Simulation summary

LuInO3 (space group P63cm) by r2SCANh → electronic permittivity 3.93, lowest optical vibration at Γ 62 cm⁻¹, highest vibration at Γ, with the longitudinal shift 659 cm⁻¹
Cd2SiO4 (space group #62) by HSE06 hybrid DFT → electronic permittivity 2.89, lowest optical vibration at Γ 44 cm⁻¹, highest vibration at Γ, with the longitudinal shift 997 cm⁻¹
Ga4TiO8 (space group #12) by r2SCANh → electronic permittivity 3.88, lowest optical vibration at Γ 75 cm⁻¹, highest vibration at Γ, with the longitudinal shift 823 cm⁻¹
NaYMnWO6 (space group #4) by HSE06, on the structure from r2SCAN+U → electronic permittivity 4.26